Simulation summary

Formula  Symmetry  System  experimental value  Theory  Remark  Result
trigonal titanium niobium silicide TiNbSi  No. 157  W substituting for Ti, 1 out of 9  -  vdW-DF3-opt1  -  average DOS within approximately ±0.4 eV of the Fermi level 0.800 states/eV per atom
Ba2PdSn3  Fmmm  -  -  SCAN  -  average DOS within approximately ±0.4 eV of the Fermi level 0.527 states/eV per atom
monoclinic MoReS3Se  No. 8  2D sheet, 1 monolayer  -  HSE06+D3(BJ)  doubtful  work function Φ 4.3 eV
orthorhombic AsCa2H  No. 63  neutral H vacancy defect, 32 atoms/cell  -  GGA-PBEsol  -  cell spin magnetic moment 1 μ_B; max. atomic spin moment m_s 0.038 μ_B
triclinic Cl2Sb5Se18Y25  No. 1  middle dopant pair  -  r²SCAN  -  average DOS within approximately ±0.4 eV of the Fermi level 0.478 states/eV per atom
monoclinic AgAuCaGeS2Se2  No. 5  -  -  PBEsol+D3  doubtful: it includes the strain energy of another functional's geometry  mixing energy relative to CaAu2GeS2Se2 and CaAg2GeS2Se2 in the C2 structure 8.661 meV/atom
orthorhombic PbS2SeSn2  No. 36  (110) slab, film thickness 11.3 Å  -  LDA  doubtful: the cell's symmetry or starting geometry may have kept it from a lower structure  computed band-gap energy 1.2 eV
orthorhombic calcium rhodium indium antimonide Ca2Rh4InSb3  No. 21  -  -  AM05  -  average DOS within approximately ±0.4 eV of the Fermi level 0.595 states/eV per atom
HfZrSe4I4  P1  -  -  GLLB-SC  -  computed band-gap energy 2.1 eV
triclinic intermetallic CoPt4Cu5  No. 2  (001) slab, film thickness 11.3 Å  -  r²SCAN  -  E_surf 1.9 J m-2
monoclinic hafnium niobium aluminum carbide Hf4Nb2Al3C3  No. 15  neutral native C interstitial, 24-atom simulation cell, with respect to the elemental phases  -  OFR2  doubtful: it includes the strain energy of another functional's geometry  formation energy E_f 1.0 eV
monoclinic intermetallic Nb3MoCo8  No. 8  -  -  GGA-PBEsol  -  a-axis lattice constant 8.111 angstrom; b 4.681 angstrom; unit-cell parameter c 8.115 angstrom
magnesium ruthenium oxide MgRuO4  -  film, in (001) orientation,, ~8 Å slab cut parallel to {101} of the tetragonal parent structure, with Se occupying the outermost O sites  -  GGA-PBEsol  doubtful: the cells may be in different spin or electronic states, so their differences needn't come from the stated change  magnetic moment 0.2 μB/atom
hexagonal GaInO3  -  Rh substituting for In, 1 out of 6  undoped GaInO3 (β-Ga2O3 type, C2/m): band gap 3.3 eV (approximate)  HSE  -  computed largest energy gap near the Fermi level 2.448 eV; computed energy of the lowest unoccupied state relative to the highest occupied state 2.448 eV
Sb2S2Se  R3m  As substituting for Se, 1 in 7  -  HSE06+D3(BJ)  doubtful: it includes the strain energy of another functional's geometry  substitution energy 1.0 eV
monoclinic magnesium beryllium telluride MgBe2Te3  No. 9  -  -  GGA-PBEsol  -  formation enthalpy -0.5 eV/atom
Zn2Sn2BiAsSb2  P1  -  -  GGA-PBEsol  -  computed band-gap energy 0.0 eV
tetragonal Se4Sr5Te  No. 87  (001) slab, film thickness 9.4 Å  -  r2SCAN+D3(BJ)  -  ionization potential 4.7 eV
orthorhombic calcium nickel oxide CaNi2O5  No. 63  Cu substituting for Ni, Cu doping level: 25%  -  r²SCAN  not the ground state  average DOS within approximately ±0.4 eV of the Fermi level 0.287 states/eV per atom; DOS spin polarization near E_F -6.04 %; max. atomic spin moment m_s 1.236 μ_B
trigonal yttrium gallium nitride YGaN2  No. 156  Sr substituting for Y, 1 out of 9  -  r²SCAN  -  cell spin magnetic moment 1 μ_B; max. atomic spin moment m_s 0.568 μ_B
titanium tin platinum selenide TiSn2Pt2Se10  -  neutral Se vacancy defect (next to 1 Pt and 2 Sn) in a sheet, 30-atom simulation cell, with respect to the elemental phases  -  MACE-MPA-0 (machine-learned potential)  -  formation energy E_f 1.1 eV
monoclinic O8Si2SnZn2  No. 12  -  -  r²SCAN  -  a-axis lattice constant 12.64 angstrom; b 2.999 angstrom; unit-cell parameter c 9.729 angstrom
tetragonal intermetallic AgCuAl  No. 107  -  -  GGA-PBEsol  -  mean atomic volume 14 Å3/atom
orthorhombic argentic fluoride  No. 71  -  -  r2SCAN+D3(BJ)  -  average DOS within approximately ±0.4 eV of the Fermi level 0.566 states/eV per atom
monoclinic intermetallic Sr3Ca3Sn10  No. 5  -  -  SCAN+rVV10  -  computed band-gap energy 0.0 eV
trigonal AlAsGa2P2  No. 156  C substituting for P (site 3 of 4), 1 out of 12  -  r²SCAN  -  a-axis lattice constant 3.877 angstrom; unit-cell parameter c 18.98 angstrom; average of the 4 shortest interatomic distances from the doping site 2.044 angstrom; relative change in mean atomic volume -2.483 %
tetragonal intermetallic W8Mo  No. 139  (110) slab, film thickness 20.0 Å  -  SCAN+rVV10  doubtful: it includes the strain energy of another functional's geometry  E_surf 3.8 J m-2
tetragonal In4SbSe3  No. 139  -  -  LDA  -  average DOS within approximately ±0.2 eV of the Fermi level 0.357 states/eV per atom
monoclinic SSeSn2Te2  No. 12  neutral S antisite on the Sn site (next to 2 Se and 4 Te), 36 atoms/cell  -  HSE  -  average DOS within approximately ±0.4 eV of the Fermi level 0.137 states/eV per atom
tetragonal niobium silicide Nb3Si2  No. 127  -  -  PBEsol+SOC  -  average DOS within approximately ±0.4 eV of the Fermi level 0.599 states/eV per atom
ScBi2AlO6  P21/c  (010) surface, 11.2 Å film  -  HSE  -  computed minimum direct band gap 3.614 eV
tetragonal intermetallic Mg4IrCu3  No. 123  -  -  rMS-RPBEl  -  average DOS within approximately ±0.4 eV of the Fermi level 0.372 states/eV per atom